First-principles data

formula  space group  system  theory  result
Ni5AuIn9  P31m  -  HSE06  density of states within about 0.4 eV of the Fermi level 0.230 states/eV per atom
SiO2  P42/mnm  on the lattice of GeO2  B3PW91  calculated smallest direct gap 4.611 eV
Ni₂CuIn₂  P3̄m1, No. 164  -  MACE-MPA-0 (machine-learned potential)  volume 16.4 Å³/atom
MgSn₂Zn₃O₆  P4mm, No. 99  -  r²SCAN+D3(BJ)  onset of strong absorption (10 per μm) 2.741 eV; reflectance at 589 nm 19.10 %; refractive index at 589 nm 2.542; extinction coefficient at 589 nm 0.154; refractive index at 193 nm 1.947; extinction coefficient at 193 nm 1.026
HfZrTa₄Mo₂C₆  Pm, No. 6  +0.75% biaxial strain parallel to (010)  HSE06  volume 12.4 Å³/atom
CoNiV4Se8  P-1  at 10 GPa  r2SCAN  calculated band gap 0.00 eV
InSbSSe₂  P3m1, No. 156  uniaxially strained by +0.5% along [112̄0]  rev-vdW-DF2  hole mass (harmonic mean over directions) 0.446 m_e; median energy of the optical transitions 2.852 eV; energy relative to the unstrained cell 0.103 meV/atom; uniaxial stress, positive in tension 0.285 GPa
Ba2Zn2In  C2/c  -  PBEsol  density of states within about 0.2 eV of the Fermi level 0.725 states/eV per atom; shear modulus (Hill average) 13.40 GPa; Young's modulus (Hill average) 35.12 GPa; Poisson's ratio (Hill average) 0.310; longitudinal speed of sound in a polycrystal 2.875 km/s; transverse speed of sound in a polycrystal 1.508 km/s
C₆H₄N₂O₄  P2₁/c, No. 14  -  HISS  calculated band gap 3.56 eV
RuCoPtPd  Pmmm  -  PET-OMat-S (machine-learned potential)  shear modulus (Hill average) 96.73 GPa; Young's modulus (Hill average) 250.6 GPa; Poisson's ratio (Hill average) 0.295; longitudinal speed of sound in a polycrystal 4.938 km/s; transverse speed of sound in a polycrystal 2.661 km/s; elastic Debye temperature 366.7 K
Ru₇In₃  C2/m, No. 12  -  PET-OMAD-S (machine-learned potential)  shear modulus (Hill average) 38.17 GPa; Young's modulus (Hill average) 108.0 GPa; Poisson's ratio (Hill average) 0.415; longitudinal speed of sound in a polycrystal 4.775 km/s; transverse speed of sound in a polycrystal 1.822 km/s; elastic Debye temperature 248.4 K
Na2TaVS4  P-6m2  -  r²SCANh  calculated band gap 0.60 eV
Nb3Co2NiSi3  P3m1  +2% uniaxial strain along [0001]  optB88-vdW  density of states within about 0.2 eV of the Fermi level 0.395 states/eV per atom
tetragonal SiS2  I-42d  -  HSE06  calculated band gap 4.28 eV
RbSeO₂F  P2₁/m, No. 11  -  SevenNet-0 (machine-learned potential)  bulk modulus 10 GPa
Sr2CaRuO6  I4/m  -2.4% biaxial strain in the (001) plane  HSE06  largest spin moment on one atom 1.170 μB; energy relative to the unstrained cell 11.58 meV/atom; mean in-plane stress, positive in tension -5.955 GPa